{"compound": "Cu2 In2 Mg1 S5", "space_group": "Cm", "method": "HSE", "volume [Å³ per atom]": 22}
{"compound": "Cu1 H1 K2 Mn2 S4", "space_group": "Cm", "method": "r²SCAN", "formation energy [eV per atom]": -1.0}
{"compound": "Mo3MnC2", "space_group": "Pc", "system": "double counting: fixed, bands: r2scan, kelvin: 600", "method": "r²SCAN+DMFT at 600 K with a fixed double counting, paramagnetic", "paramagnet's gap by DMFT [eV]": 0.0, "lasting local moment by DMFT [μB]": 1.72, "instantaneous local moment by DMFT [μB]": 2.57}
{"compound": "Pt2 Te5 Y2", "space_group": "C2/m", "method": "r²SCAN+rVV10", "formation energy [eV per atom]": -1.0}
{"compound": "diboron trioxide", "space_group": "P1", "method": "HSE", "computed band gap [eV]": 8.3, "expt.": "B2O3 (α, hexagonal, P3121): band gap 9.0 eV"}
{"compound": "aluminium nitride", "space_group": "P63/mmc", "method": "r²SCAN", "shear modulus [GPa]": 200, "Young's modulus [GPa]": 480, "expt.": "AlN (P63mc): shear modulus 137 GPa (ceramic, 298 K), Young's modulus 330 GPa (substrate ceramic)"}
{"compound": "BiSc3Te6", "space_group": "Fdd2", "method": "r²SCAN+rVV10", "density [g/cm³]": 5.86, "energy above competing phases [meV/atom]": 26, "cohesive energy [eV/atom]": 4.14}
{"compound": "CaBi2SiO6", "space_group": "Cc", "method": "r²SCAN", "computed band gap [eV]": 3.6}
{"compound": "Mg2 O8 Sn3", "space_group": "P63mc", "method": "r²SCAN", "magnetic moment [μB per atom]": 0.0}
{"compound": "Co1 Cr4 Ni3 V8", "space_group": "Cmmm", "method": "r²SCAN", "shear modulus [GPa]": 111, "Young's modulus [GPa]": 278}
{"compound": "Ge1 Mn1 N5 Si2", "space_group": "P-1", "method": "r²SCAN", "formation energy [eV per atom]": -0.8}
{"compound": "C3 Mg4 Se1 Y2", "space_group": "P2/c", "method": "r²SCAN", "magnetic moment [μB per atom]": 0.0}